PBEsol+DMFT predicts that L10 FePt (remark: not the ground state) has a largest lasting moment of a d shell in the paramagnet of 2.533 μB and a largest instantaneous moment of a d shell of 2.783 μB.
PBEsol+DMFT gives Bi2FeO6Sr in R3 (under uniaxial strain of +2% in the [0001] direction) a largest lasting moment of a d shell in the paramagnet of 4.707 μB and a largest instantaneous moment of a d shell of 4.737 μB.
PBEsol+DMFT gives TiTaCo3Ag in R3m (on the lattice of TiTaCo3Cu) a largest lasting moment of a d shell in the paramagnet of 0.194 μB, a largest instantaneous moment of a d shell of 1.638 μB and a mass enhancement of the quasiparticles of 1.297.
PBEsol+DMFT gives CoNiFe6 in Cmmm (+4.5% shear strain between [010] and [100]) a largest lasting moment of a d shell in the paramagnet of 2.068 μB and a largest instantaneous moment of a d shell of 2.495 μB.
PBEsol+DMFT predicts that Fe3Ir2Ni3Pt4 in P2/m has a largest lasting moment of a d shell in the paramagnet of 2.578 μB and a largest instantaneous moment of a d shell of 2.814 μB.
PBEsol+DMFT predicts that LaCoAs2 in P4/nmm (on the lattice of LaCoSb2) has a largest lasting moment of a d shell in the paramagnet of 0.674 μB, a largest instantaneous moment of a d shell of 1.548 μB and a mass enhancement of the quasiparticles of 1.963.
PBEsol+DMFT predicts that Nb3WS6 in R3 has a largest lasting moment of a d shell in the paramagnet of 0.211 μB, a largest instantaneous moment of a d shell of 1.715 μB and a mass enhancement of the quasiparticles of 1.112.
PBEsol+DMFT predicts that MnH2 in I4/mmm (remark: not the ground state) has a largest lasting moment of a d shell in the paramagnet of 1.985 μB and a largest instantaneous moment of a d shell of 2.624 μB.
PBEsol+DMFT gives ordered NbCo2Al0.5Ga0.5 in I-4m2 a largest lasting moment of a d shell in the paramagnet of 0.163 μB, a largest instantaneous moment of a d shell of 1.728 μB and a mass enhancement of the quasiparticles of 1.343.
PBEsol+DMFT gives Fe2CrCSn in P4/mmm (+1% biaxial strain in the (001) plane) a largest lasting moment of a d shell in the paramagnet of 1.028 μB, a largest instantaneous moment of a d shell of 2.123 μB and a mass enhancement of the quasiparticles of 2.536.
PBEsol+DMFT gives Co2NbPb in Fm-3m a largest lasting moment of a d shell in the paramagnet of 0.601 μB, a largest instantaneous moment of a d shell of 1.708 μB and a mass enhancement of the quasiparticles of 1.928.
PBEsol+DMFT gives Co4GaSc5 in P4/mmm (under uniaxial strain of +0.8% in the [100] direction) a largest lasting moment of a d shell in the paramagnet of 0.252 μB, a largest instantaneous moment of a d shell of 1.429 μB and a mass enhancement of the quasiparticles of 1.450.
PBEsol+DMFT predicts that Al2Co4MoTa in P4/mmm (+1.5% (001) biaxial strain, out-of-plane dimension fixed) has a largest lasting moment of a d shell in the paramagnet of 0.611 μB, a largest instantaneous moment of a d shell of 1.769 μB and a mass enhancement of the quasiparticles of 2.055.
PBEsol+DMFT gives Cs2KTiF6 in Fm-3m (-2.25% biaxial strain in the (111) plane, other dimensions held) a largest lasting moment of a d shell in the paramagnet of 0.979 μB and a largest instantaneous moment of a d shell of 1.211 μB.
PBEsol+DMFT predicts that PdIn2Br4Cl2 in I4/mmm (-1% uniaxial strain along [001]) has a largest lasting moment of a d shell in the paramagnet of 0.024 μB, a largest instantaneous moment of a d shell of 1.022 μB and a mass enhancement of the quasiparticles of 1.020.
PBEsol+DMFT gives Co3Ni7 in C2/m a largest lasting moment of a d shell in the paramagnet of 1.313 μB, a largest instantaneous moment of a d shell of 1.755 μB and a mass enhancement of the quasiparticles of 2.611.